Calculated properties

We ran r²SCAN on LiMgPdF$_{6}$ (P4$_{2}$nm, tetragonal) and found that its mean Bader charge (Li) is 0.92 e, its mean Bader charge (Mg) is 1.80 e, its mean Bader charge (Pd) is 1.64 e and its mean Bader charge (F) is -0.73 e.

When RhAu3Zn4 (P4/mmm) is calculated with r²SCAN, the mean Bader charge (Rh) is -0.52 e, the mean Bader charge (Au) is -0.60 e and the mean Bader charge (Zn) is 0.58 e.

When CaRuRhAs$_{2}$ (I$\bar{4}$m2, tetragonal) is calculated with r²SCAN, the mean Bader charge (Ca) is 1.46 e, the mean Bader charge (Ru) is -0.22 e, the mean Bader charge (Rh) is -0.41 e and the mean Bader charge (As) is -0.41 e.

When Sr$_{2}$Pt$_{4}$SbAs$_{3}$ (P$\bar{4}$m2, tetragonal) is calculated with r²SCAN, the mean Bader charge (Sr) is 1.45 e, the mean Bader charge (Pt) is -0.79 e, the mean Bader charge (Sb) is 0.41 e and the mean Bader charge (As) is -0.05 e.

When Ba$_{5}$SiAt$_{4}$ (I4/m, tetragonal) is calculated with r2SCAN+rVV10, the mean Bader charge (Ba) is 1.20 e, the mean Bader charge (Si) is -2.27 e and the mean Bader charge (At) is -0.93 e.

When Ba$_{3}$Pt$_{2}$Cu (Pnma, orthorhombic) is calculated with r²SCAN, the mean Bader charge (Ba) is 1.15 e, the mean Bader charge (Pt) is -1.56 e and the mean Bader charge (Cu) is -0.31 e.

We ran r²SCAN on Cu$_{7}$Zn$_{5}$ (Cm, monoclinic) and found that its mean Bader charge (Cu) is -0.10 e and its mean Bader charge (Zn) is 0.14 e.

We ran r2SCAN+U+rVV10 on dittmarite-type NH4NiPO4·H2O and found that its mean Bader charge (N) is -1.22 e, its mean Bader charge (H) is 0.55 e, its mean Bader charge (Ni) is 1.39 e, its mean Bader charge (P) is 3.86 e and its mean Bader charge (O) is -1.47 e.

When Tl4HgBr6 (P4/mnc) is calculated with r2SCAN+rVV10, the mean Bader charge (Tl) is 0.68 e, the mean Bader charge (Hg) is 0.70 e and the mean Bader charge (Br) is -0.57 e.

When Hf3Zr3GeSb2 (P-62m) is calculated with r²SCAN, the mean Bader charge (Hf) is 0.90 e, the mean Bader charge (Zr) is 1.05 e, the mean Bader charge (Ge) is -2.12 e and the mean Bader charge (Sb) is -1.86 e.

We ran r²SCAN on La$_{2}$Pd$_{3}$AuZn$_{4}$ (P$\bar{4}$m2, tetragonal) and found that its mean Bader charge (La) is 1.62 e, its mean Bader charge (Pd) is -0.92 e, its mean Bader charge (Au) is -0.93 e and its mean Bader charge (Zn) is 0.11 e.

We ran r2SCAN+U on SrFe$_{2}$IrO$_{6}$(O$_{2}$) (P$\bar{1}$, triclinic) and found that its mean Bader charge (Sr) is 1.68 e, its mean Bader charge (Fe) is 1.90 e, its mean Bader charge (Ir) is 2.34 e and its mean Bader charge (O) is -0.98 e.

When C10H6N2O4Se2 (P21/c) is calculated with r2SCAN+rVV10, the mean Bader charge (C) is 0.59 e, the mean Bader charge (H) is 0.07 e, the mean Bader charge (O) is -1.20 e, the mean Bader charge (N) is -1.29 e and the mean Bader charge (Se) is 0.53 e.

When BaCrWO$_{6}$ (C2, monoclinic) is calculated with r2SCAN+U, the mean Bader charge (Ba) is 1.72 e, the mean Bader charge (Cr) is 2.08 e, the mean Bader charge (W) is 3.18 e and the mean Bader charge (O) is -1.16 e.

We ran r2SCAN+U+rVV10 on MnAmI6 (C2/m) and found that its mean Bader charge (Mn) is 1.19 e, its mean Bader charge (Am) is 1.68 e and its mean Bader charge (I) is -0.48 e.

When C$_{3}$H$_{3}$CuN$_{2}$ (P2$_{1}$/c, monoclinic) is calculated with r2SCAN+rVV10, the mean Bader charge (Cu) is 0.78 e, the mean Bader charge (C) is 0.57 e, the mean Bader charge (N) is -1.43 e and the mean Bader charge (H) is 0.12 e.